Computed values

Within r²SCAN+rVV10, a short-circuited asymmetric capacitor of tetragonal BaTiO3 (001) (P4mm) on SrRuO3(001) with SrO termination, topped by Au(001) (17 cation planes thick, ending in TiO2, cubic perovskite SrRuO3 and fcc Au strained to fit the film, abrupt single-domain model, polarized away from the top interface, reached by spontaneous reversal from the opposite polarity, at the interface that the polarization points toward) (remark: not checked against measurements) is found to have an interfacial Ti–O contact density (Ti in the film, O in the electrode) of 6.4 per nm², a min. contact length (film Ti to electrode O) of 1.81 Å, an average length of interfacial contacts between Ti atoms of the film and O atoms of the electrode of 1.81 Å, an interfacial O–Sr contact density (O in the film, Sr in the electrode) of 25.4 per nm², a min. contact length (film O to electrode Sr) of 2.84 Å and an average length of interfacial contacts between O atoms of the film and Sr atoms of the electrode of 2.84 Å.